First-principles data

At the r²SCAN+rVV10 level, 2H-NbLiS2 shows a heat of formation of -1.49 eV atom⁻¹.
At the r²SCAN level, CaMgSi2O6 in P-1 shows a density ρ of 3.05 g/cm³, an energy above the convex hull of competing phases of 21 meV/atom and a cohesion energy of 6.19 eV atom⁻¹. As measured, CaMgSi2O6 (diopside, C2/c) has a density of 3.27 g/cm³.
At the r²SCAN+rVV10 level, PaFrO3 (100) in Pm-3m shows a valence band maximum below the vacuum level of 4.28 eV.
At the HSE06+D3 level, TaS2I2 in C2/m shows a heat of formation of -0.69 eV atom⁻¹.
According to r²SCAN, RuFeTiSi in F-43m has a density ρ of 7.84 g/cm³, an energy above the convex hull of competing phases of 39 meV/atom and a cohesion energy of 5.79 eV atom⁻¹.
At the the Wannier-Mott model (on r²SCAN's masses and permittivity) level, tetragonal bismuth oxybromide in P4/nmm (remark: by the Wannier-Mott model) shows a theoretical excitonic binding energy entering the optical bandgap of 0.11 eV.
According to HSE06, with the vacuum from r²SCAN+rVV10, TaSe2I2 (001) in P-1 has an ionization energy (HSE06) of 5.19 eV and a depth of the HSE06 conduction band edge below the vacuum level at the most stable surface of 3.63 eV.
At the r²SCAN+rVV10 level, Cr2Te2BrCl in Pmm2 shows an E_exf of 17.0 meV/Å^2.